First-principles data

an atomic Ru adlayer on ruthenium (10-11) (supercell area of 0.93 nm²) was studied in r²SCAN+rVV10//rev-vdW-DF2 (remark: not checked against measurements; lies above a mixture of thinner and denser layers in rev-vdW-DF2), where its mean formation energy per adsorbate (4.3 per nm², against Ru(s)) equals 0.63 eV, its mean formation energy per adsorbate (7.6 per nm², against Ru(s)) equals 0.52 eV, its mean formation energy per adsorbate (9.7 per nm², against Ru(s)) equals 0.32 eV and its mean formation energy per adsorbate (11.9 per nm², against Ru(s)) equals 0.20 eV.
Within RPBE//rev-vdW-DF2, SiH3-covered Mo(111) (supercell area of 1.2 nm²) is found to have a mean formation energy per adsorbate (0.8 per nm², against SiH4(g) and H2(g)) of -2.06 eV, a mean formation energy per adsorbate (5.0 per nm², against SiH4(g) and H2(g)) of -2.32 eV and a mean formation energy per adsorbate (5.8 per nm², against SiH4(g) and H2(g)) of -2.34 eV.
the CH3O adlayer on the Mo/Si-terminated (110) surface of tetragonal MoSi2 (supercell area of 1.25 nm²) was studied in RPBE//rev-vdW-DF2 (remark: not checked against measurements; the surface itself rearranges; may be far too high, as forms that rebuild the surface were set aside), where its mean formation energy per adsorbate (12.0 per nm², against CH4(g), H2O(g) and H2(g)) equals 2.07 eV.
Within rev-vdW-DF2, an adlayer of SiF on the Si termination of C54-structured TiSi2(111) (supercell area of 1.36 nm²) (remark: not checked against measurements; the surface itself rearranges; at best metastable in rev-vdW-DF2; lies above a mixture of thinner and denser layers in rev-vdW-DF2) is found to have a mean formation energy per adsorbate (12.5 per nm², against HF(g), SiH4(g) and H2(g)) of -1.14 eV.